Task: estimate the PBEsol result for the (010) surface plane of barium silver tin sulfide (BaAg2SnS4) in I222, orthorhombic (7.1 Å film).
Answer: surface energy σ 0.26 J/m^2

Task: estimate the r2SCAN result for HAlO2 in Pa-3.
Answer: calculated band gap 6.36 eV

Task: estimate the LDA result for the (11-20) surface plane of AgRu intermetallic in P-6m2, hexagonal (8.1 Å film) (remark: doubtful: it includes the strain energy of another functional's geometry).
Answer: surface energy σ 1.79 J/m^2

Q: What does TPSS give for a neutral vacant silicon site (site 3 of 4) in GeSi2 in P-1, triclinic (24-atom cell) (remark: doubtful)?
A: The total magnetic moment per cell is 0.111 Bohr magnetons and the largest on-site spin moment is 0.019 Bohr magnetons.

Q: What does r2SCAN+D3(BJ) give for the (11-20) surface of HgMg3S2Se2 in P3m1 (8.3 Å film)?
A: The ionization potential is 6.28 eV.

Task: estimate the PBEsol result for MoWGeSi3 in Amm2, orthorhombic.
Answer: E_form -0.41 eV atom⁻¹

Task: estimate the r2SCAN result for SnGe4Si in P3m1, trigonal (remark: doubtful: it includes the strain energy of another functional's geometry).
Answer: E_form 0.07 eV atom⁻¹

Task: estimate the HSE06@PBE result for a nanosheet of In2Te5 (diindium pentatelluride).
Answer: electron affinity χ 3.63 eV

Task: estimate the r2SCAN result for the (001) surface of FeB-type TiSi in Pnma (9.9 Å film).
Answer: work function 4.13 eV

Task: estimate the PBE result for YNbO4 (yttrium orthoniobate) in P21, monoclinic.
Answer: E_form -3.10 eV atom⁻¹

Q: What does PBE give for a neutral W vacancy in tetragonal WSi2 in I4/mmm (under -2.4% of biaxial strain in the (001) plane, 27-atom cell, W-rich)?
A: The defect formation enthalpy ΔHf is 2.85 eV.

Q: What does PBEsol give for Ta substituting for Nb in TiNbCo4 in F-43m (1 in 4)?
A: The average DOS within approximately ±0.4 eV of the Fermi level is 1.436 states/eV per atom and the spin polarization around the Fermi energy is -7.42 %.